Q: What does DFT (r2SCAN) give for an ordered alloy with Si on 1 of 8 Ge sites in germanium (Ge) (space group Fd-3m, No. 227) (neutral Ge7Si cell of symmetry P-43m, in shear on (111) along [11-2], other stresses relaxed)?
A: The energy increase ΔE relative to the unsheared crystal at 21% shear strain is 116.4 meV/atom, the energy increase ΔE relative to the unsheared crystal at 24.5% shear strain is 148.9 meV/atom, the energy increase ΔE relative to the unsheared crystal at 28% shear strain is 182.2 meV/atom, the energy increase ΔE relative to the unsheared crystal at 29.8% shear strain is 199.9 meV/atom, the energy increase ΔE relative to the unsheared crystal at 31.5% shear strain is 215.8 meV/atom and the energy increase ΔE relative to the unsheared crystal at 33.2% shear strain is 232.4 meV/atom.

Task: estimate the DFT (r2SCAN) result for hafnium oxide (HfO2) (space group P21/c, No. 14) (baddeleyite structure, axes a < b < c, β = 100°, in tension along [010], other stresses relaxed).
Answer: E_strain at tensile strain ε = 1% 1.0 meV/atom, E_strain at tensile strain ε = 2.5% 6.5 meV/atom, E_strain at tensile strain ε = 5% 26.0 meV/atom, E_strain at tensile strain ε = 7.5% 57.8 meV/atom, E_strain at tensile strain ε = 8.8% 77.8 meV/atom and E_strain at tensile strain ε = 10% 100.0 meV/atom